Computed values

The reaction [C3H3N2]H* + HfCl4 → [C3H3N2]HfCl3* + HCl at a full inhibitor layer of imidazole (bound by imidazole + OH* → C3H3N2* + H2O; 3.3 per nm²) on amorphous HfO2 with 6.7 OH/nm² (1.19 nm² cell) was studied in r2SCAN+rVV10 (remark: not checked against measurements; an unconfirmed saddle; one patch of a glass that a learned potential made), where its transition-state energy (relative to the separated reactants) equals -0.04 eV and its activation barrier (from the adsorbed state) equals 2.10 eV.
The reaction MoO2Cl2 → MoO2Cl* + Cl* at a full inhibitor layer of (dimethylamino)trimethylsilane (bound by SiMe3(NMe2) → SiC5H14N* + ½ H2; 1.9 per nm²) on clean Cu(110) surface (1.08 nm² cell) was studied in optB88-vdW//r2SCAN+rVV10 (remark: not checked against measurements; the top may be a constrained point on the way into the layer), where its transition-state energy (relative to the separated reactants) equals 0.05 eV.